Within ωB97X-D3(BJ), the gas-phase protolysis Rh(hfac)(CO)2 + (CH3)2NNH2 → Rh(CH3N(CH3)NH)(CO)2 + Hhfac (Hhfac: hexafluoroacetylacetone (enol), hfac: hexafluoroacetylacetonate) is found to have a reaction entropy at 298 K and 1 bar of 16.5 J/(mol K) and a zero-point contribution to the reaction enthalpy of 0.4 kJ/mol. Within rev-vdW-DF2//r2SCAN+rVV10, the reaction GeH2* → GeH* + H* (decomposition of an adsorbed fragment; the group's H moves to a surface Si atom that is two bonds from its site) bridging the two atoms of one dimer (Si and Si) on otherwise clean pseudomorphic Si0.5Ge0.5(001)-2×1 on Si (−2.0% in-plane strain) (2.36 nm² cell) (remark: not checked against measurements; one random arrangement of the alloy; the path was followed in a higher electronic state) is found to have a reaction energy of -0.33 eV.